Computed values

[ωB97M-V//ωB97X-D3(BJ)] gas-phase dissociation Ir(C5Me5)(CO)⁺ → Ir(C5Me5)⁺ + CO (remark: not checked against measurements): dissociation energy at 0 K = 2.32 eV
[ωB97M-V//ωB97X-D3(BJ)] the gas-phase dissociation WO2(NH2)2⁻ → WO2(NH2)⁻ + NH2 (remark: not checked against measurements): dissociation energy at 0 K = 3.13 eV
[ωB97M-V//ωB97X-D3(BJ)] unimolecular decomposition HfH2Cl⁻ → Cl⁻ + HfH2 in vacuum (remark: not checked against measurements; spin-contaminated): dissociation energy at 0 K = 2.59 eV
[ωB97M-V//ωB97X-D3(BJ)] gas-phase dissociation Cu(NEt2)⁺ → Cu + NEt2⁺ (rearranged) (remark: not checked against measurements): dissociation energy at 0 K = 0.54 eV
[ωB97M-V//ωB97X-D3(BJ)] gas-phase dissociation i-Si4H10⁻ → Si(SiH3)3 + H⁻ (remark: not checked against measurements): dissociation energy at 0 K = 2.87 eV
[ωB97M-V//ωB97X-D3(BJ)] gas-phase dissociation MoO2Cl(NEtMe)⁺ → MoO2Cl + NEtMe⁺ (rearranged) (remark: not checked against measurements; the ion is at best metastable): dissociation energy at 0 K = -0.19 eV
[ωB97M-V//ωB97X-D3(BJ)] ZnFCl⁺ → ZnCl⁺ + F (gas phase) (remark: not checked against measurements): dissociation energy at 0 K = 2.02 eV
[ωB97M-V//ωB97X-D3(BJ)] gas-phase dissociation AlH2(NMe2)⁺ → AlH(NMe2)⁺ + H (remark: not checked against measurements): dissociation energy at 0 K = 2.15 eV
[ωB97M-V//ωB97X-D3(BJ)] bond cleavage in gaseous MnOCl2⁻ yielding MnOCl⁻ and a neutral Cl atom (remark: not checked against measurements; the double hybrid and the other functionals disagree; spin-contaminated): dissociation energy at 0 K = 3.75 eV
[ωB97M-V//ωB97X-D3(BJ)] gas-phase dissociation Al(OMe)2⁺ → Al(OMe) + OCH3⁺ (rearranged) (remark: not checked against measurements): dissociation energy at 0 K = 2.94 eV
[ωB97M-V//ωB97X-D3(BJ)] fragmentation pathway [CrOF2]⁺ → CrF2 + [O]⁺ (gas phase) (remark: not checked against measurements): dissociation energy at 0 K = 7.01 eV
[ωB97M-V//ωB97X-D3(BJ)] the gas-phase dissociation Ti(NMe2)2(OH)⁺ → Ti(NMe2)(OH)⁺ + NMe2 (remark: not checked against measurements): dissociation energy at 0 K = 3.48 eV
[ωB97M-V//ωB97X-D3(BJ)] gas-phase dissociation WF6(NHMe2)⁺ (in loosely held pieces) → WF6 + HNMe2⁺ (remark: not checked against measurements): dissociation energy at 0 K = 0.28 eV
[ωB97M-V//ωB97X-D3(BJ)] unimolecular decomposition HfCl2(OH)2⁻ → Cl⁻ + HfCl(OH)2 in vacuum (remark: not checked against measurements): dissociation energy at 0 K = 1.96 eV
[ωB97M-V//ωB97X-D3(BJ)] the gas-phase dissociation SiHMe(OEt)⁻ → SiHMe⁻ + OEt (remark: not checked against measurements; a structure keeps a stray imaginary mode): dissociation energy at 0 K = 4.12 eV
[ωB97M-V//ωB97X-D3(BJ)] gas-phase dissociation BBr3(thf)⁻ (in loosely held pieces) → BBr2(thf) + Br⁻, thf: tetrahydrofuran (remark: not checked against measurements): dissociation energy at 0 K = 1.22 eV
[ωB97M-V//ωB97X-D3(BJ)] SnF2(NH2)⁺ → SnF(NH2)⁺ + F (gas phase) (remark: not checked against measurements; a structure keeps a stray imaginary mode): dissociation energy at 0 K = 3.19 eV
[ωB97M-V//ωB97X-D3(BJ)] Ir(PH3)⁺ formation via neutral loss of CO from Ir(CO)(PH3)⁺ in the gas phase (remark: not checked against measurements; includes a large, rough spin-orbit shift): dissociation energy at 0 K = 1.87 eV
[ωB97M-V//ωB97X-D3(BJ)] bond cleavage in gaseous MnBr(CO)3⁻ yielding Mn(CO)3⁻ and a neutral Br atom (remark: not checked against measurements; the double hybrid and the other functionals disagree; a ground state's spin is unsure; spin-contaminated): dissociation energy at 0 K = 4.39 eV
[ωB97M-V//ωB97X-D3(BJ)] the gas-phase dissociation Zr(NMe2)(OH)2⁺ → Zr(OH)2⁺ + NMe2 (remark: not checked against measurements): dissociation energy at 0 K = 4.24 eV
[ωB97M-V//ωB97X-D3(BJ)] the gas-phase dissociation n-C4F9⁻ → 1-C4F8 + F⁻, parent molecule: nonafluorobutyl radical (remark: not checked against measurements): dissociation energy at 0 K = 1.25 eV
[ωB97M-V//ωB97X-D3(BJ)] gas-phase fragmentation pathway [SnI]⁺ → [I]⁺ + Sn (remark: not checked against measurements; an atom's spin-orbit lowering may be too small): dissociation energy at 0 K = 5.96 eV
[ωB97M-V//ωB97X-D3(BJ)] gas-phase dissociation ZrMe(OMe)⁻ → Zr(OMe)⁻ + CH3 (remark: not checked against measurements): dissociation energy at 0 K = 3.11 eV
[ωB97M-V//ωB97X-D3(BJ)] gas-phase dissociation TiCl3(NHMe)⁺ → TiCl2(NHMe) + Cl⁺ (remark: not checked against measurements; the ion is at best metastable): dissociation energy at 0 K = 7.70 eV